Calculated properties

Compound; Symmetry; Case; Method; Remark; Calculated smallest direct gap [eV]
Bi2STeI2; Pm; sheet, 3 layers; DFT (LDA); -; 0.904
Cu2HgGeS3Te; Cm; -; DFT-PBEsol; doubtful: the gap is so narrow that the bands may be crossed or inverted; 0.016
Ga5PSb4; Imm2; (100) face, 8.5 Å film; DFT-HSE06; -; 1.338
YHOSe; P21/m; (010) face, 13.8 Å film; DFT-HSE06; -; 3.470
KBiSSe; R3m; (11-20) surface, 6.2 Å film; DFT-HSE06; -; 1.827
Sr6SeTe5; C2/m; -; DFT-PBEsol; -; 2.191
monoclinic InNbO4; -; -; DFT-HSE06; -; 5.025
BeCdSe2; Pna21; -; HSE12s; -; 2.910